(010) orthorhombic Ga2AlPAs2 surface [Imm2], 17.8-Å-thick slab | PBEsol | ionization energy: 5.15 eV
(100) tetragonal Cs2FI surface [P4/mbm], 13.1-Å-thick slab | vdW-DF-C09 | ionization energy: 3.27 eV
rock-salt PbTe [Fm-3m], (001) surface, 12.9 Å film | r2SCAN | ionization energy: 4.64 eV; vs observed: PbTe (Fm-3m): ionisation energy = 5 eV (sum of gap and electron affinity)
beta-Ga2O3 [C2/m], (100) surface, 11.9 Å film | PBEsol | ionization energy: 7.08 eV
rhombohedral Sb2Se2Te [R3m], two-dimensional structure, 2-layer stack | LDA (remark: doubtful) | ionization energy: 4.82 eV
SnSSe [P3m1], sheet, 5 layers | HSEsol (remark: doubtful) | ionization energy: 6.77 eV
(100) tetragonal Sr2TiSnO6 surface [P4/mbm], 11.3-Å-thick slab | PBE | ionization energy: 6.19 eV
Hf3ZrS4Se4 [P3m1], sheet, 2 layers | PBE+D3(BJ) | ionization energy: 5.73 eV
(11-20) rhombohedral ordered Mg0.5Hg0.5S0.75Se0.25 surface [R3m], 8.4-Å-thick slab | PBE+D3(BJ) | ionization energy: 6.06 eV
yttrium mononitride, thin film exposing the (001) face, t ≈ 12 Å, outermost Y atoms replaced with La | PBE | ionization energy: 1.85 eV
(100) tetragonal BiSi2NbO8 surface [I-4m2], 10.3-Å-thick slab | PBE | ionization energy: 6.54 eV
(100) tetragonal ordered In0.25Ga0.25Al0.5N surface [I-4], 9.1-Å-thick slab | HSEsol | ionization energy: 5.32 eV
(11-20) rhombohedral AlBNAs surface [R3m], 4.9-Å-thick slab | LDA | ionization energy: 5.02 eV
2H-tin(IV) sulfide, two-dimensional structure, 4-layer stack | r²SCAN+rVV10 | ionization energy: 7.05 eV; vs observed: SnS2 (P-3m1): ionisation energy = 6.44 eV (single crystal, 300 K, slight surface contamination, possible band bending, XPS)
cubic CsO4Cl [F-43m], (001) surface, 12.1 Å film | PBE | ionization energy: 6.98 eV
monoclinic ordered SnSe0.5Te0.5 [C2/m], two-dimensional structure, 1 ML | HSE06@PBE | ionization energy: 4.30 eV
(110) rock-salt caesium chloride surface, 7.3-Å-thick slab | PBE | ionization energy: 5.34 eV; vs observed: CsCl (Pm-3m): ionisation energy = 7.71 eV (photoelectric threshold)
InN [F-43m], (110) surface, 10.6 Å film | revPBE+D3(BJ) | ionization energy: 5.08 eV
As2Se3 [C2/m], sheet, 1 layer | LDA | ionization energy: 5.29 eV
rhombohedral PbHgSe2 [R3m], two-dimensional structure, 1 ML | LDA (remark: doubtful) | ionization energy: 5.47 eV
(11-20) rhombohedral Mg2AsCl surface [R3m], 4.4-Å-thick slab | LAK | ionization energy: 5.58 eV
monoclinic ZrO2 [P21/c], (010) surface, 10.5 Å film | PBE | ionization energy: 3.65 eV
arsenic(III) telluride, neutral V_Te defect (site 2 of 2) in a sheet, 30-site supercell | PBEsol (remark: doubtful: it relaxed to a cell whose proportions differ from the given one's by over 8%) | ionization energy: 4.53 eV
(001) monoclinic SnGeSi surface [C2/m], 16.0 Å slab, dangling bonds saturated with H | HSE06 | ionization energy: 4.92 eV
(010) orthorhombic GaAl2P3 surface [Imm2], 5.8-Å-thick slab | r2SCAN | ionization energy: 5.79 eV
(001) rock-salt lithium chloride surface, 15.4-Å-thick slab | r²SCAN+D3(BJ) | ionization energy: 7.42 eV
beta-Ga2Se3 [Cc], (010) surface, 6.0 Å film | LDA | ionization energy: 5.71 eV
(010) monoclinic ordered Ga0.8Al0.2As0.8Sb0.2 surface [Cm], 6.1-Å-thick slab | r²SCAN+rVV10 | ionization energy: 5.21 eV
(100) monoclinic YAl2N3 surface [P2_1/m], 11.1-Å-thick slab | r²SCAN+SOC | ionization energy: 2.80 eV
(110) cubic indium(III) phosphide surface [F-43m], 4.2-Å-thick slab | HSE06@PBE | ionization energy: 5.78 eV; vs observed: ionisation energy = 5.69 eV (zincblende, (110) face, 300 K, photoemission)
cubic SrF2 [Fm-3m], (111) surface, 13.5 Å film | PBE | ionization energy: 7.67 eV; vs observed: SrF2 (Fm-3m): ionisation energy = 10.96 eV (printed as work function, counted from valence band top)
molybdenum(IV) sulfide, neutral V_Mo defect in a sheet, supercell of 36 atoms at an in-plane biaxial strain of +1.5% | LDA | ionization energy: 5.87 eV